Calculated properties

Task: estimate the r2SCAN+rVV10 shifted to the HSE06 gap result for RbNaTl2I4 (space group P2/m).
Answer: static refractive index n(0) 2.05, electronic part of the relative permittivity (ε_el) 4.19, index of refraction at 589 nm 2.14, Δn(λ → ∞) 0.015, 589 nm birefringence 0.018 and Abbe number 15

Task: estimate the r2SCAN shifted to the HSE06 gap result for La2Si3O9 (space group C2/m).
Answer: static refractive index n(0) 1.85, electronic part of the relative permittivity (ε_el) 3.43, index of refraction at 589 nm 1.87, Δn(λ → ∞) 0.052, 589 nm birefringence 0.055 and Abbe number 61

Q: What does r2SCAN+rVV10 shifted to the HSE06 gap give for the barium calcium magnesium antimonide BaCaMgSb2 (space group Cmc21, orthorhombic)?
A: The static refractive index n(0) is 3.04, the electronic part of the relative permittivity (ε_el) is 9.23, the index of refraction at 589 nm is 4.08, the Δn(λ → ∞) is 0.089, the 589 nm birefringence is 0.549 and the threshold energy for direct absorption of 1 per micrometer is 1.59 eV.

Task: estimate the r2SCAN shifted to the HSE06 gap result for the nickel manganese chromium sulfide NiMn3Cr8S16 (space group R3m, rhombohedral).
Answer: static refractive index n(0) 2.87, electronic part of the relative permittivity (ε_el) 8.26, index of refraction at 589 nm 3.13, Δn(λ → ∞) 0.055, 589 nm birefringence 0.463 and threshold energy for direct absorption of 1 per micrometer 1.73 eV

Task: estimate the r2SCAN+U shifted to the HSE06 gap result for the mercury nickel fluoride Hg4NiF10 (space group C2/m, monoclinic).
Answer: static refractive index n(0) 1.77, electronic part of the relative permittivity (ε_el) 3.12, index of refraction at 589 nm 1.81, Δn(λ → ∞) 0.047, 589 nm birefringence 0.046 and threshold energy for direct absorption of 1 per micrometer 3.23 eV

Q: What does r2SCAN+rVV10 shifted to the HSE06 gap give for the palladium sulfide PdS2 (space group P21/c, monoclinic)?
A: The static refractive index n(0) is 3.19, the electronic part of the relative permittivity (ε_el) is 10.2, the index of refraction at 589 nm is 3.98, the Δn(λ → ∞) is 1.019, the 589 nm birefringence is 1.828 and the threshold energy for direct absorption of 1 per micrometer is 2.01 eV.

Task: estimate the r2SCAN+U shifted to the HSE06 gap result for the francium gadolinium molybdenum oxide FrGdMo2O8 (space group P2/c, monoclinic).
Answer: static refractive index n(0) 1.97, electronic part of the relative permittivity (ε_el) 3.87, index of refraction at 589 nm 2.01, Δn(λ → ∞) 0.027, 589 nm birefringence 0.027 and Abbe number 31

Q: What does r2SCAN+rVV10 shifted to the HSE06 gap give for the barium bismuth chloride Ba2BiCl (space group R-3m, rhombohedral)?
A: The static refractive index n(0) is 2.66, the electronic part of the relative permittivity (ε_el) is 7.10, the index of refraction at 589 nm is 3.08, the Δn(λ → ∞) is 0.034, the 589 nm birefringence is 0.306 and the threshold energy for direct absorption of 1 per micrometer is 1.43 eV.